Calculated properties

r2SCAN shifted to the HSE06 gap with spin–orbit coupling run on YIrF6 in R-3 finished: direct optical absorption onset E_onset at 1 μm⁻¹ = 4.38 eV, theoretical blueshift of the absorption onset from the bandgap = 0.23 eV, direct optical absorption onset E_onset at 10 μm⁻¹ = 6.83 eV, direct absorption coefficient at 589 nm = 0.00 per μm, theoretical maximum power conversion efficiency of a 0.5 μm thick solar cell from direct absorption = 0.0 %
r²SCAN run on K2Cd(SeO3)2 in R-3m finished: O 2p PDOS per atom integrated over occupied states = 5.0, occupied O 2p band centre relative to the VBM = -2.28 eV
r²SCAN run on MgZr2Co3 in P4/mmm finished: shear modulus = 64.6 GPa, E = 161 GPa, Poisson's ratio ν = 0.24, theoretical density = 6.68 g/cm³, modulus of hydrostatic compression = 104 GPa, universal elastic anisotropy (AU) = 0.06
r²SCAN run on Ca4RhPd2 in R-3m finished: closest Ca–Pd contact distance = 2.92 Å, closest Ca–Rh contact distance = 2.95 Å